First-principles data

| Compound | Method | Remark | Energy penalty for substitutional occupancy by N relative to its most stable state there [eV] | ΔE(N_i) relative to the most stable N state there [eV] |
|---|---|---|---|---|
| N transport along the (20-21)/[1-210] symmetric tilt grain boundary in hexagonal close-packed Ru | r²SCAN | this method missed its lab check | 1.53 | 0.00 |